Within hybrid DFT (HSE06), the point defect I_i (q = 0) in rhombohedral CaITeTl in R3m (28-atom simulation cell) (remark: doubtful) is found to have a total spin magnetic moment of the cell of 0.000 μ_B and a max. atomic spin moment m_s of 0.001 μ_B.
A neutral H interstitial in K2RuF2Cl4 in C2/m (36-atom cell) was studied in DFT (r2SCAN), where its total spin magnetic moment of the cell equals 9 μ_B and its max. atomic spin moment m_s equals 1.340 μ_B.